| formula | symmetry | case | theory | result |
|---|---|---|---|---|
| tetragonal Rb2Ba6Sb5HO | #140 | - | DFT-r2SCAN | shear modulus 16 GPa; Young's modulus 40 GPa |
| trigonal LiLaAlGe2 | #156 | - | DFT-r2SCAN | volume 22.8 Å³ per atom |
| (100)-oriented orthorhombic Zr3TaSi2 surface | #42 | - | DFT-r2SCAN | surface energy 2.26 J/m² |
| LiAg3O2 | Ibam | - | DFT-r2SCAN | net magnetic moment 0.00 μB per atom |
| (110)-oriented X2-lutetium orthosilicate surface | #15 | - | DFT-r2SCAN | surface energy 1.39 J/m² |
| MnFe3Al4 | P4/mmm | - | DFT-r2SCAN | volume 13.0 Å³ per atom |
| cubic silver hexafluoroarsenate(V) | #225 | - | DFT-r2SCAN | volume 18.1 Å³ per atom |
| tetragonal Zr4Cr4Si7 | #139 | no spin | DFT-r2SCAN | calculated band gap 0.00 eV |